formula	symmetry	functional	remark	resistivity from phonons at 300 K (in the basal plane) [μΩ cm]	resistivity from phonons at 300 K (along c) [μΩ cm]	electron-phonon coupling constant λ	electrons' mean free path at 300 K [nm]
BaAl2H2	P-3m1	DFT (PBEsol)	doubtful	24.68	33.02	0.073	40.36